Calculations on the Mn + Ni system (two neutral atoms in free space) (spin-polarized (unrestricted), lowest state found) with scalar-relativistic r2SCAN yield a ⟨S**2⟩ at r = 0.6 Å of 8.75, a ⟨S**2⟩ at r = 0.7 Å of 3.78, a ⟨S**2⟩ at r = 0.8 Å of 3.78, a ⟨S**2⟩ at r = 0.9 Å of 0.94, a ⟨S**2⟩ at r = 1 Å of 0.81 and a ⟨S**2⟩ at r = 1.1 Å of 0.76.

With r²SCAN, we obtain for an O atom (bonded to 2 In, 1 Ga and 1 Zn; 3.39 Å from the defect) at an O vacancy (charge 0; the missing O was bonded to 1 Ga and 2 Zn; nearest metals Zn at 1.5 Å, Ga at 1.7 Å, Zn at 1.9 Å, Zn at 3.2 Å and Zn at 3.5 Å) in a-InGaZnO4 obtained at a quenching rate of 3 K ps⁻¹ (remark: such values missed their lab check; a learned potential made the glass) a ¹⁷O quadrupole coupling C_Q (eQV_zz/h) of 2.45 MHz and an EFG asymmetry parameter η of 0.75.